Calculated properties

Crystal & Space group & System & Functional & Remark & Result & observed \\
\hline
Mo$_2$WV$_2$O$_{12}$ & P2$_1$/c & - & r²SCAN+rVV10 & - & magnetic moment 0.00 Bohr magnetons per atom & - \\
FeK$_8$Sb$_7$S$_{16}$ & P-1 & - & r²SCAN+rVV10 & - & bulk modulus B 20 GPa & - \\
Si$_{25}$C$_{23}$ & P3m1 & (10-11) surface plane & r2SCAN & may be polar & surface formation energy 2.83 J/m² & - \\
Ca9Bi2Te6 & P21/c & (12-1) surface & r²SCAN+rVV10 & perhaps lowered by a distortion & surface formation energy 0.65 J/m² & - \\
Mn4TiN5 & I4/mmm & - & r2SCAN & - & largest local moment 3.37 μB; saturation magnetic polarisation J$_s$ 0.00 T; abs(P(E$_F$)) 0.00 %; magnetic energy difference ΔE = E$_{other}$ − E$_{FM}$ (lowest-energy other order) -94 meV per magnetic atom & - \\
HfB$_4$O$_8$ & C2/c & - & r2SCAN & - & atomic volume 8.1 A^3/atom & - \\
BaNb8O14 & P-3m1 & - & r2SCAN & - & theoretical density 6.46 g/cc; formation energy with respect to competing phases 63 meV atom⁻¹; cohesion energy 6.77 eV/atom; electronic density of states at the Fermi level N(E$_F$) 0.30 per eV per atom & - \\
Ta$_3$AgS$_6$ & P321 & - & r²SCAN+rVV10 & - & atomic volume 20.4 A^3/atom & - \\
RuLa$_3$SbSiO$_2$Br & P4/nmm & - & r2SCAN & - & atomic volume 21.9 A^3/atom & - \\
AlF3 & Cmcm & - & HSE06 & - & theoretical E$_g$ (direct) 10.26 eV & AlF3 (R-3c): band gap 11.0 eV (approximate value) \\
Ge$_{13}$As$_4$Te$_2$ & Fd-3m & - & r²SCAN+rVV10 & - & bulk modulus B 62 GPa & - \\
Ir$_6$YK$_3$O$_{19}$ & R3 & - & r2SCAN & - & atomic volume 13.9 A^3/atom & - \\